Calculated properties

| crystal | space group | method | bulk modulus divided by modulus of rigidity | longitudinal speed of sound [km s⁻¹] | shear sound velocity [km s⁻¹] | mean sound velocity vm [km s⁻¹] | characteristic Debye temperature Θ [K] | theoretical minimum κL [W/(m·K)] |
|---|---|---|---|---|---|---|---|---|
| CuMn₂O₆ | P3̄1m | r2SCAN+U+rVV10 | 1.89 | 5.14 | 2.86 | 3.19 | 436 | 1.3 |